Calculated properties

## gadolinium niobium oxide (Gd2Nb2O7) [Fd-3m, #227]
DFT (r2SCAN) results
volume per atom: 13 Å3/atom